At the DFT-r2SCAN level, FeNi3Pd in P-1 shows an EFG tensor eigenvalue V_zz for Fe of -1.16 ×10²¹ V/m² and an asymmetry parameter of the electric field gradient at Fe of 0.61.

According to r2SCAN+rVV10, Tl5UTe5 in P-1 has an E(VB) − E(VB−1) in the spin channel of the valence-band maximum of 0.19 eV.